First-principles data

Crystal & Symmetry & System & Functional & Remark & Result \\
\hline
Ta$_{5}$Mo$_{3}$ & Cmmm & - & MS0 & - & atomic volume 16.7 A^3/atom \\
β-PbO & Pbcm & +0.5% biaxial strain in the (100) plane & r2SCAN+rVV10 & - & lowest optical phonon frequency at Γ (imaginary shown as negative) 52.54 1/cm \\
Zr$_{4}$CN$_{3}$ & Pmmm & - & TM & - & atomic volume 12.2 A^3/atom \\
chalcopyrite zinc silicon phosphide & - & +0.5% biaxial strain parallel to (001) & DFT-PBEsol & - & atomic volume 18.8 A^3/atom \\
GaAlAsSb & Pmc21 & +1% biaxial strain in the (100) plane, other dimensions held & PET-MAD-S 1.6+D3(BJ) (machine-learned potential) & without LO-TO splitting & top zone-centre optical mode 352 1/cm \\
MgZnSe$_{2}$ & I-42d & - & DFT (r2SCAN) & - & atomic volume 24.4 A^3/atom \\
Sc$_{4}$Hf$_{2}$AlInC$_{2}$ & I4/mmm & - & PET-OMat-S (machine-learned potential) & - & arithmetic mean of the Voigt and Reuss shear moduli 92.11 GPa; Young's modulus E in the Hill approximation 217.2 GPa; max. Γ phonon freq. (computed cell) 582.9 1/cm; mixing energy relative to Sc$_{2}$HfInC and Sc$_{2}$HfAlC in the P4/mmm structure 1.802 meV/atom; VRH Poisson's ratio 0.179; speed of sound (longitudinal, polycrystalline) 6.082 km s⁻¹ \\
Sb$_{2}$SnSe$_{5}$ & P1 & -0.8% biaxial strain parallel to (001) & DFT (LDA) & - & computed E$_{g}$ (direct) 1.256 eV \\